r²SCAN predicts that BaCo4B4 (P42/n) has a mean Bader atomic volume of barium of 20.3 Å3, a mean Bader atomic volume of cobalt of 10.7 Å3 and a mean Bader atomic volume of boron of 9.1 Å3.